Simulation summary

When gaseous CF3OH (name: trifluoromethanol) is calculated with ωB97M-V//ωB97X-D3(BJ), the carbon 2p content of the orbital containing the added electron in the fragmented negative ion is 31 %, the oxygen 2p content of the orbital containing the added electron in the fragmented negative ion is 25 %, the carbon 2s content of the orbital containing the added electron in the fragmented negative ion is 19 %, the fluorine 2p content of the orbital containing the added electron in the fragmented negative ion is 16 %, the contribution from outside the free atoms' occupied shells to the added electron's orbital in the fragmented anion is 9 % and the RMS radius of the excess-electron orbital in the fragmented anion is 1.4 Å.